{"formula": "Al2Si", "sg": "P3, trigonal", "xc": "r2SCAN", "formation energy [eV per atom]": 0.08}
{"formula": "HfSbSiSe6", "sg": "P-1, triclinic", "xc": "r2SCAN+rVV10", "formation energy [eV per atom]": -0.69}
{"formula": "Hf2SnO6", "sg": "P21/c, monoclinic", "xc": "r2SCAN+rVV10", "formation energy [eV per atom]": -3.19}
{"formula": "LaFeSnO5", "sg": "P212121, orthorhombic", "xc": "r2SCAN+U+rVV10", "formation energy [eV per atom]": -2.50}
{"formula": "LiTaMnH6", "sg": "F-43m, cubic", "xc": "r2SCAN", "formation energy [eV per atom]": -0.14}
{"formula": "Mo4Ir5Ge", "sg": "Cmcm, orthorhombic", "xc": "r2SCAN", "formation energy [eV per atom]": -0.28}
{"formula": "Sc2B", "sg": "R-3m", "xc": "r2SCAN", "formation energy [eV per atom]": -0.12}
{"formula": "ScMoO2", "sg": "P2/c, monoclinic", "xc": "r2SCAN", "formation energy [eV per atom]": -2.38}
{"formula": "InVO4", "sg": "C2/c", "xc": "r2SCAN", "formation energy [eV per atom]": -2.22}
{"formula": "Cr2V2O2(BO4)(PO4)", "sg": "C2, monoclinic", "xc": "r2SCAN", "formation energy [eV per atom]": -2.51}
{"formula": "MgCo3Zn2", "sg": "P6/mmm, hexagonal", "xc": "r2SCAN", "formation energy [eV per atom]": 0.12}
{"formula": "Mo8Te3", "sg": "C2/m, monoclinic", "case": "spin polarization neglected", "xc": "r2SCAN+rVV10", "formation energy [eV per atom]": 0.06}